Computed values

At the transition-state theory on optB88-vdW//r²SCAN+rVV10 (no better than guessing on published processes) level, the initial uptake of bis(2,4-dimethylpentadienyl)ruthenium after the inhibitor acetylacetone (enol) (100 Pa; a layer with a one-molecule gap in each cell wherever it stays) on bare Ru(0001) surface versus a methylated amorphous SiO2 surface used to model SiOCH, with 2.8 Si-CH3 and 1.4 OH per nm² (precursor pressure at the surface 10 Pa) (remark: r2SCAN+rVV10 missed its lab check on sticking probabilities; first steps on ideal surfaces, not a film's selectivity; one patch of a glass that a learned potential made; the slab may have a lower form; this approach missed its lab check on selectivity; uptake on Ru(0001) may be too high; uptake on SiOCH may be too low) shows a log10 of the uptake selectivity for Ru(0001) over SiOCH (ratio of rates) at 150 °C of 5.8, a log10 of the uptake selectivity for Ru(0001) over SiOCH (ratio of rates) at 250 °C of 4.2 and a log10 of the uptake selectivity for Ru(0001) over SiOCH (ratio of rates) at 350 °C of 3.2.